1. BiCu2LaO2S2 (P4mm): r²SCAN (remark: without LO-TO splitting) highest phonon wavenumber at q = 0 (without LO–TO splitting) 457 cm⁻¹
2. Co3Si (Fm-3m): MACE-MPA-0 (machine-learned potential) enthalpy of formation -0.2 eV/atom
3. AsMgTl (P4/nmm): DFT-LDA (remark: without LO-TO splitting) highest phonon wavenumber at q = 0 (without LO–TO splitting) 276 cm⁻¹
4. ScInAl2N4 (P-4m2), at 15 GPa: GGA-PBEsol wavenumber of the lowest-lying optical phonon at the Brillouin zone centre (negative if imaginary) 106.9 cm⁻¹, mean κ_lat (T = 300 K) 55.86 W m-1 K-1, κL (⊥ c, 300 K) 75.09 W m-1 K-1, lattice contribution to the c-axis thermal conductivity at 300 K 17.40 W m-1 K-1, average lattice thermal conductivity of the isotopically pure crystal at 300 K 56.04 W m-1 K-1
5. CdGeO4Pb (Pmc2_1): HSE wavenumber of the lowest-lying optical phonon at the Brillouin zone centre (negative if imaginary) 61.89 cm⁻¹
6. Nb2Ta3 (C2/m), on the lattice of Nb2Mo3: GGA-PBEsol wavenumber of the lowest-lying optical phonon at the Brillouin zone centre (negative if imaginary) 88.83 cm⁻¹
7. MgYPdCu (F-43m): GGA-PBEsol (remark: without LO-TO splitting) highest phonon wavenumber at q = 0 (without LO–TO splitting) 236 cm⁻¹
8. Ge2HfO8Sn (P2/m): AM05 electron effective mass m* 0.28 mₑ